Computed values

According to DFT-r2SCAN, Ge at the coincidence interface of Mo(110) with Ru(0001) (one solute atom per 1.05 nm², matched at 15:16 surface cells, rotated by 24.7°, Ru strained by 3% and 0.9%) (remark: not checked against measurements; an idealized interface, with no sites tried inside the Ru) has a segregation energy at the most stable site, relative to a substitutional site in bulk Mo (negative = favorable segregation) of -0.60 eV.

At the DFT-r2SCAN level, Y at the Σ11 (332)[1-10] symmetric tilt grain boundary in bcc Mo (one solute atom per 0.93 nm²) (remark: this method missed its lab check) shows a segregation energy at the most stable site, relative to a substitutional site in bulk Mo (negative = favorable segregation) of -1.52 eV.

At the RPBE level, Bi segregated to the coincidence interface between Mo(110) and TiN(001) (one solute atom per 0.84 nm², with TiN strained -1.9% and -4.1% to fit a 12:10 surface-cell match at 26.2° rotation) (remark: not checked against measurements; an idealized interface, with no sites tried inside the TiN) shows a segregation energy at the most stable site, relative to a substitutional site in bulk Mo (negative = favorable segregation) of -1.23 eV.

At the RPBE level, Pd segregant at the O-terminated Mo(110)/SiO<sub>2</sub>(0001) coincidence interface (SiO<sub>2</sub> as α-quartz) (one solute atom per 1.19 nm², with SiO<sub>2</sub> strained -0.9% and -4.3% to fit a 17:6 surface-cell match at 4.7° rotation) (remark: not checked against measurements; an idealized interface, with no sites tried inside the SiO2; the partner has distorted) shows a segregation energy at the most stable site, relative to a substitutional site in bulk Mo (negative = favorable segregation) of -1.42 eV.

At the DFT-PBEsol level, Ag segregated to the coincidence interface between Mo(110) and Si-terminated 3C-SiC(111) (one solute atom per 0.84 nm², with SiC strained 2.3% and 0.2% to fit a 6:5 surface-cell match at 19.5° rotation) (remark: not checked against measurements; an idealized interface, with no sites tried inside the SiC) shows a segregation energy at the most stable site, relative to a substitutional site in bulk Mo (negative = favorable segregation) of -0.73 eV.

According to rev-vdW-DF2, Ni impurity at the coincidence-matched Mo(110)/bilayer-graphene heterointerface (solute density one per 1.12 nm², 16:22 coincidence cell, 6.2° rotation, graphene strained by -0.1% and -2.6%) (remark: not checked against measurements; an idealized interface, with no sites tried inside the graphene) has a segregation energy at the most stable site, relative to a substitutional site in bulk Mo (negative = favorable segregation) of -0.88 eV.

At the RPBE level, Pt at the Mo(110)/β-Si<sub>3</sub>N<sub>4</sub>(0001) coincidence interface (one solute atom per 1.05 nm², with Si<sub>3</sub>N<sub>4</sub> strained 3.6% and 1.5% to fit a 15:2 surface-cell match at 19.5° rotation) (remark: not checked against measurements; an idealized interface, with no sites tried inside the Si3N4) shows a segregation energy at the most stable site, relative to a substitutional site in bulk Mo (negative = favorable segregation) of -1.77 eV.

At the DFT-r2SCAN level, Bi segregant at the Al-terminated Mo(110)/α-Al<sub>2</sub>O<sub>3</sub>(0001) coincidence interface (on the most loosely packed Mo site, 0.77 nm²/solute, 11:4 matched surface cells, rotated 7.1°, Al<sub>2</sub>O<sub>3</sub> strained by 2.4%/-3.9%) (remark: not checked against measurements; an idealized interface, with no sites tried inside the Al2O3; the cell's two interfaces act on each other across the thin layer) shows a segregation energy from substitutional solution in bulk molybdenum (negative when the solute is bound) of -1.96 eV.